First-principles data

With PBEsol ΔSCF on r2SCAN+rVV10 geometries, we obtain for a surface Ga atom (bonded to 3 N, and to Cl of the adsorbate; 0.1 Å below the adsorbate-free surface's top heavy atom; Ga-N 1.88 to 1.97 Å, Ga-adsorbate Cl 2.52 Å) beside intact adsorbed Si2Cl6 on clean (10-10)-oriented GaN surface (surface coverage 1.01 nm⁻²) (remark: its lab check passed, but had no case like this; partly dissociated, with a bond stretched by over 18%; at best metastable, as a reacted form is lower) a Ga 2p3/2 core-level shift with respect to the substrate line of 1.31 eV. With r2SCAN ΔSCF on r2SCAN+rVV10 geometries, we obtain for a Ga atom (in C2H6Ga; bonded to 2 C, and to 2 Cl of the surface) of reacted GaMe3 (split into C2H6ClGa (with Cl from the slab, on Cl) and CH3 (on Ge)) on Cl-terminated Si0.5Ge0.5(100)-(2×1) (one Cl per dimer atom) (surface coverage 0.82 nm⁻²) (remark: not checked against measurements; one random arrangement of the alloy; other products may be lower) a shift in gallium 2p3/2 core-electron binding energy (ΔCEBE) from Ga bonded to 3 C in the free Ga(CH₃)₃ molecule of -0.15 eV, an initial-state component of the Ga 2p3/2 core-level shift (CLS) with respect to Ga bonded to 3 C in the free GaMe3 molecule of 1.46 eV and a final-state term of the Ga 2p3/2 CLS (total minus initial-state part) relative to Ga bonded to 3 C in gaseous GaMe3 of -1.61 eV.